Computed values

* HfZrO4 [Pc], C on O's site next to interstitial H, polar orthorhombic phase, Hf and Zr in alternate (001) planes, charge +1, at a 3-fold site of O, C1 symmetry: RPBE at r2SCAN's lattice (remark: the structure may be metastable in r2SCAN) length of the defect's H-C bond 1.096 Å
* gas-phase HCl activation by RhCl(CO) through oxidative addition to yield RhHCl2(CO): ωB97X-D3(BJ) Hirshfeld charge of Rh in the first reactant 0.40 e, R_Cl–H (reacting bond in reactant 2) 1.28 Å, Mayer bond order in reactant 2 of the Cl–H bond involved in the reaction 0.99, charge on the chlorine centre in the second reactant by Hirshfeld partitioning -0.13 e
* aqueous [Hf(NCS)(OH)3(H2O)2], octahedral, singlet, ligand bound by 1 N; ligand, in any protonation state: thiocyanate: B3LYP-D4/C-PCM with 12 explicit outer waters dav(Hf–N_ligand) 2.220 Å, d_avg(Hf–OH) 2.030 Å, mean Hf–O(aqua) distance 2.292 Å, number of H-bonds donated by the solute to the outer waters 6, number of HOH···solute hydrogen bonds from the outer waters 7
* NaPd3H2 [Cmmm], r2SCAN structure, axes c < a < b: DFT-HSE06 ballistic conductance per unit area across the (111) plane 0.549 ×10¹⁵ S/m²
* low-density a-InGaZnO4 (ρ = 5.53 g/cm³), Ga atom (bonded to 4 O at 1.76 to 1.93 Å), sample 7, generated by quenching, no defect introduced: r2SCAN with semicore states (remark: such values missed their lab check; a learned potential made the glass) ⁷¹Ga QCC (C_Q) -29.8 MHz
* trimethylsilylated α-cristobalite SiO2(101) (2.4 OSiMe3/nm², 2.4 OH/nm²), C atom (in a molecule with no bond to the surface; bonded to 3 H and O) of intact adsorbed MeOH, 0.61 nm⁻² coverage: r2SCAN+rVV10 (remark: one of several forms of this termination) d(C–H) 1.09 Å, d(C–O) 1.43 Å, perpendicular height above the outermost heavy atom of the adsorbate-free substrate -1.3 Å
* HfN [Fm-3m], Ni on Hf's site, rich limits set by the pure elements or spontaneous vacancies, ignoring other compounds: RPBE on r2SCAN geometries (remark: not checked against measurements) E_sol(Ni), Hf-rich, μ_Ni = E_bulk(Ni) 2.29 eV, E_sol(Ni), N-rich, μ_Ni = E_bulk(Ni) 1.53 eV
* pair of neutral C and Cd atoms in vacuum, lowest unrestricted SCF solution located: scalar-relativistic r2SCAN S² expectation value at an internuclear distance of 1.6 Å 2.05, S² expectation value at an internuclear distance of 1.8 Å 2.16, S² expectation value at an internuclear distance of 2 Å 2.21
* m-HfO2, vacancy–fluorine complex (V_O–F_O), q = -1, 4-fold and 3-fold coordinated O sites, host O–Hf bond lengths 2.14–2.25 Å and 2.04–2.14 Å, respectively: DFT-r2SCAN (remark: such values missed their lab check) initial-state O 1s core-level binding energy shift relative to the pristine crystal, averaged over 2 atoms at 3.9 Å from the defect center (lower value of 2 inequivalent site types at that distance) -0.15 eV, O 1s BE(defective) − BE(pristine), initial state only, single atom, higher-valued of 2 kinds of site at 3.9 Å from the defect centre -0.05 eV, initial-state O 1s BE shift vs. pristine bulk (one atom, 4.3 Å from defect center) -0.41 eV, initial-state O 1s BE shift vs. pristine bulk (one atom, 4.5 Å from defect center) -0.08 eV
* reaction Ru(PhEt)(chd)* → Ru(cyclo[C(CHCH3)CHCHCHCHCH])(chd)* + H* on Ru(0001), PhEt: ethylbenzene, chd: 1,3-cyclohexadiene: RPBE//rev-vdW-DF2 (remark: this method puts whole depositions too far uphill) reaction energy for separately adsorbed reactants and products -1.37 eV
* polar orthorhombic (Pca21) HfO2 with Yb on 12.5% of the cation sites and compensating vacancies on 3.12% of the O sites, stress-free, one quasi-random Hf28Yb4O62 cell, lowest unconstrained path found for polarization reversal in 32 formula units: DFT-PBEsol (remark: not checked against measurements) energy barrier for polarization reversal 31.8 meV per formula unit
* perovskite SrTiO3 with 4 Ca for Sr in 8 formula units, one quasi-random cell, (001) film at +3% biaxial strain, space group Pm, pseudocubic axes a ≤ b: r2SCAN+rVV10 (remark: not checked against measurements; for one orientation of the dopants) lattice parameter a 3.984 Å, lattice parameter b 3.984 Å, unit cell parameter c 3.770 Å, cell volume per formula unit 59.82 Å3
* HfO2/SiO2 doped with Al on (001)-oriented Si, mean line of the regular O atoms inside the amorphous SiO2 on the channel's upper face in a stack: r2SCAN ΔSCF on HSE06 geometries (remark: one small model of the interface) O 1s core-electron binding energy (CEBE) from the Si VBM, anchored to one measured line 532.21 eV
* polar Pca2₁ ZrO2 containing Ga on 6.25% of cation sites together with compensating O-site vacancies on 1.56% of O sites, (001)-oriented film, ε = -3% (biaxial), one Zr30Ga2O63 special quasirandom structure, monodomain, x1 along the long cell axis, x3 along P referenced to fluorite: r2SCAN+rVV10 (remark: not checked against measurements) elastic modulus C11 423 GPa, elastic modulus C22 399 GPa, elastic modulus C33 432 GPa, elastic modulus C23 164 GPa, elastic modulus C13 133 GPa, elastic modulus C12 211 GPa
* t-phase (P42/nmc) ZrO2 with Mo dopants on 6.25% and compensating vacancies on 3.12% of the cation sublattice, stress-free, Zr29Mo2O64 SQS supercell, one configuration: DFT-PBEsol (remark: not checked against measurements) pseudocubic lattice parameter, shortest axis 5.070 Å, pseudocubic lattice parameter bpc, with apc ≤ bpc ≤ cpc 5.088 Å, max(apc, bpc, cpc) 5.194 Å
* gas-phase protolysis Pt(CH3)2(cod) + HI → Pt(CH3)(cod)I + CH4, cod: 1,5-cyclooctadiene: ωB97X-D3(BJ) newly formed Pt–I bond distance in product 1 2.58 Å, BO_Mayer(Pt–I) of the new bond in product 1 0.80, Hirshfeld atomic charge of platinum in product 1 0.35 e, H–C internuclear separation for the new bond in the second-listed product 1.10 Å, H–C Mayer bond order in the second product (new bond) 1.00
* gaseous RhF2, name: rhodium difluoride: ωB97X-D3(BJ) zero point energy (ZPE) 0.099 eV
* gas-phase adduct of NbCl5 with HCOOH preceding protonolysis to Nb(HCOO)Cl4 and HCl, spin singlet: ωB97X-D3(BJ) interatomic distance R(Nb-Cl) for the bond cleaved during the reaction 2.40 Å, Nb-Cl MBO (bond broken on reaction) 0.91, interatomic distance R(H-O) for the bond cleaved during the reaction 0.99 Å, H-O MBO (bond broken on reaction) 0.87, Nb-O bond distance (bond that forms during the reaction) 2.25 Å, Mayer bond order for the niobium–oxygen bond established in the course of the reaction 0.31
* pair of neutral Ca and Cr atoms in vacuum, zero of energy at infinitely separated atoms, lowest electronic state obtained: scalar-relativistic Hartree-Fock (remark: not checked against measurements) E_int at R = 1.8 Å 6.229 eV, E_int at R = 2 Å 3.859 eV, E_int at R = 2.2 Å 2.432 eV, E_int at R = 2.4 Å 1.531 eV, E_int at R = 2.6 Å 0.895 eV
* gaseous SiHMe2Cl, name: chlorodimethylsilane: CCSD(T)//ωB97X-D3(BJ) (remark: the ion is at best metastable) adiabatic EA -0.79 eV
* alpha-quartz GeO2 [P3121, #152], oxygen monovacancy (V_O), q = +1, S = 1/2, approximately C1 symmetry: r2SCAN on HSE06 geometries (remark: this charge is never the stable one) combined contribution of all germanium atoms to the net spin magnetisation 0.62 electrons, combined contribution of all oxygen atoms to the net spin magnetisation 0.38 electrons
* gaseous AlCl3(SMe2), name: trichloro(dimethyl sulfide)aluminium: binary-encounter-Bethe (BEB) theory on Hartree-Fock orbitals with an ωB97M-V threshold (remark: not checked against measurements) total ionisation cross section σ_ion for 100 eV electrons 19.5 Å², total ionisation cross section σ_ion for 200 eV electrons 15.1 Å², total ionisation cross section σ_ion for 500 eV electrons 8.63 Å², total ionisation cross section σ_ion for 1000 eV electrons 5.17 Å²
* cubic SrTiO3, substitutional chromium impurity at the titanium site (Cr_Ti): r2SCAN with HSE06 band edges (remark: less sure for a partly filled d or f shell; the host's gap is unsure; this method missed its lab check) (2+/+) level relative to the valence band maximum 1.00 eV, (2+/+) level's depth below the conduction band minimum 2.33 eV, (+/0) level relative to the valence band maximum 1.29 eV, (+/0) level's depth below the conduction band minimum 2.04 eV, (0/-) level relative to the valence band maximum 1.63 eV, (0/-) level's depth below the conduction band minimum 1.70 eV
* clean (110) surface of tungsten, reaction [C4H10N]* + Hf(NMe2)4 → NMe2* + [C4H10N]Hf(NMe2)3 (Hf(NMe2)4 = tetrakis(dimethylamido)hafnium) at a full inhibitor layer of butylamine (bound by BuNH2 → C4H10N* + ½ H2; 6.1 per nm²), in-plane cell area 1.48 nm², pressure of the gas 10 Pa: transition-state theory on r2SCAN+rVV10 (remark: not checked against measurements; an inhibitor lifts off the surface, over an unknown barrier; from a constrained structure, not a true saddle; the final products' energy is unknown; with estimated vibrations) log₁₀ of the net reaction rate per surface site (s⁻¹) at 150 °C, side reactions ignored -88.8, log₁₀ of the net reaction rate per surface site (s⁻¹) at 250 °C, side reactions ignored -73.1, log₁₀ of the net reaction rate per surface site (s⁻¹) at 350 °C, side reactions ignored -62.4